First-principles data

Crystal; Space group; Theory; E_f [eV per atom]; experiment
rhombohedral stannic sulfide (SnS2); No. 166; HSE06+D3; -0.52; SnS2 (P-3m1): formation enthalpy = -0.578 eV/atom (298 K)
tetragonal Ba4SrO4 (barium strontium oxide); No. 87; r2SCAN meta-GGA; -2.40; -
trigonal Cu4Mn13Al11Te32 (copper manganese aluminum telluride); No. 156; r2SCAN+rVV10; -0.45; -
TaNbV3Ge; P63mc; r2SCAN meta-GGA; -0.28; -
Ba2Ta5Nb10O32; P1; r2SCAN meta-GGA; -2.96; -
ZnGa2SnP4; Pmn21; r2SCAN meta-GGA; -0.39; -
orthorhombic germanium(II) selenide (GeSe); No. 63; r2SCAN+D4; -0.22; GeSe (Pnma): formation enthalpy = -50.3 kJ/mol (298.15 K, fluorine combustion calorimetry)
cubic indium mononitride (InN); No. 223; r2SCAN meta-GGA; 0.04; InN (P63mc): formation enthalpy = -4.8 kcal/mol (298 K)